Computed values

gas-phase reaction GaBr3(AsH3) → GaBr3 + AsH3
functional: PBE0-D3(BJ)
remark: this method missed its lab check
bond strength as the dissociation enthalpy at T = 298 K: 52.6 kJ/mol
reaction entropy at 298 K and 1 bar: 139 J/(mol K)

otherwise adsorbate-free InP(001) in the 2×4 mixed-dimer structure, reaction CH3* + H* → CH4(g) (recombinative desorption) at the two atoms of one dimer (In-CH3 and P-H), surface cell area 2.77 nm²
functional: HSE06-D3(BJ)//r2SCAN+rVV10
remark: not checked against measurements
ΔE_rxn (separated products): -0.08 eV
ΔE_r to the adsorbed product state, prior to desorption: -0.21 eV
desorption energy of the gaseous product: 0.13 eV

alpha-Al2O3 (space group R-3c), Bi on Al's site, in its lowest form at each charge
functional: r2SCAN
remark: not checked against measurements
E(+/0) - E_VBM: 2.06 eV
pressure coefficient of ε(+1/0) − E_V: 12 meV/GPa
pressure coefficient of the energy separation from the (+1/0) level up to the CBM: 38 meV/GPa

Al0.75Sc0.25N (wurtzite), Mg content 2.08% and Si content 2.08% of cation sites, unstressed, disorder represented by a single Al34Sc12SiMgN48 quasirandom cell
functional: LDA
remark: not checked against measurements
a-axis lattice parameter: 3.201 angstrom
unit-cell dimension along the c axis: 4.953 angstrom

bare Co(0001), surface Co atom (bonded to H and 9 Co; level with the adsorbate-free surface's top heavy atom; one of 2 alike) beside reacted PhSH (split into C6H5S (on Co) and H (on Co)), coverage 1.19 per nm²
functional: r2SCAN+rVV10
remark: other products may be lower
r(Co-H): 1.71 angstrom
min. Co-Co bond distance: 2.40 angstrom
longest Co–Co bond length: 2.47 angstrom

(2×2) phase of fcc-site O on Ir(111) at 1/4 ML coverage, intact adsorbed SiHMe3, adsorption density 0.98 nm⁻²
functional: r2SCAN on r2SCAN+rVV10 geometries
remark: at best metastable, as a reacted form is lower
work function after adsorption: 4.57 eV

aqueous reaction with reactants H2O2 and GeH(GeH3)2(SiH3) and products H2O and GeH(GeH3)(SiH3)(OGeH3), purely implicit solvation in pure water, undissociated molecules at 1 M
functional: r2SCAN-D4/SMD//B3LYP-D4
remark: checked against only a few measurements
ΔG of reaction (25 °C): -326.0 kJ/mol

Rh2Si (space group Pnma)
functional: r2SCAN + Boltzmann transport
remark: this method missed its lab check; the mean free path is too short for Boltzmann transport to be reliable
electron mean free path λ along a at 295 K, from the ρλ product and the phonon-limited resistivity: 2.56 nm
electron mean free path λ along b at 295 K, from the ρλ product and the phonon-limited resistivity: 2.50 nm
EMFP at 295 K, ∥ c (ρλ product / phonon-limited resistivity): 2.68 nm
current-weighted electron mean free path along the a axis at 295 K: 3.07 nm
electron mean free path along [010], weighted by contribution to the current, at 295 K: 3.09 nm
current-weighted average electronic mean free path in the c direction at 295 K: 3.13 nm

surface reaction CH3C(O)2CHC(CH)O(ads) + O(ads) → CH3C(O)2CHC(C)O(ads) + OH(ads) on Ru(10-11)
functional: optB88-vdW//rev-vdW-DF2
remark: the same calculation in rev-vdW-DF2 missed its lab check
activation energy relative to the separately adsorbed reactants: 1.69 eV

wurtzite zinc oxide, vacancy-mediated Ni diffusion on the Zn sublattice, path: the lowest for long-range travel within one plane, charge -2
functional: r2SCAN
remark: a rival form or path lies close; the supercell may bias an open shell's anisotropy; not checked against measurements
strain derivative of the migration barrier for biaxial strain in the (001) plane (tensile positive): 70 meV/%
lowest (signed) strain coefficient of the migration energy among orientations, under uniaxial tension along [100]: -14 meV/%
highest change in migration barrier per unit tensile strain over all orientations, uniaxial stress along [100]: 79 meV/%

an O vacancy with added N near the interface of amorphous SiO2 on amorphous InGaZnO4, 3.3 Å into the amorphous InGaZnO4 from interface 1
functional: r2SCAN
remark: one site in one model; a metastable level in HSE06; the glass itself may hold the carrier; includes a wider rearrangement of the stack; its depth differs with its charge; the same calculation in HSE06 missed its lab check
(+2/+1) charge transition level above the VBM of amorphous InGaZnO4: 0.35 eV
(+1/0) charge transition level above the VBM of amorphous InGaZnO4: 1.41 eV

β-silicon nitride, substitutional Se impurity at the N site (Se_N), +1 charged defects on the threefold-axis N site (2c), 1×10^20 per cm³, phonon scattering by free carriers not included
functional: HSE06 (partly with r2SCAN force constants) + T-matrix and Boltzmann transport
remark: the same calculation in r2SCAN missed its lab check on dopants that give free carriers; the defect's scattering is probably a little low; this method makes the pure crystal's conductivity far too high
lattice thermal conductivity perpendicular to the c axis at 300 K: 63.5 W/(m·K)
κ_ph(300 K) along c: 131 W/(m·K)

(10-14) CoCl2 with one additional CoCl2 unit, reaction Co* + TMEDA(g) → Co(TMEDA)* (TMEDA = tetramethylethylenediamine) at the added Co atom (originally bonded to 4 Cl), surface unit cell of 1.49 nm²
functional: rev-vdW-DF2//r2SCAN+rVV10
remark: not checked against measurements
reaction energy of the ligand's uptake: -2.35 eV

gaseous GeMe3Br, name: bromotrimethylgermane
functional: ωB97M-V without VV10//ωB97X-D3(BJ)
remark: not checked against measurements
isotropic static electronic polarizability: 13.6 Å^3

monoclinic β-Ga2O3 (C2/m) with 1.67% of the Ga atoms replaced by W (6.3×10²⁰ cm⁻³), neutral dopant in a periodic supercell, site coordinated by 6 O, undoped r2SCAN lattice parameters, C_s site symmetry, without SOC
functional: r2SCAN
remark: not checked against measurements; dopant states pin the Fermi level, so the carrier count is an estimate
total magnetization per dopant atom: 2.82 μB
local magnetic moment of W: 2.15 μB
spin moment on the atoms adjacent to W: 0.10 μB

gas-phase dissociative ionization e⁻ + Ga(NMe2) → Ga⁺ + NMe2 + 2 e⁻
functional: r2SCAN-D4//ωB97X-D3(BJ)
remark: not checked against measurements
minimum energy thermochemically required for the reaction at 0 K: 9.14 eV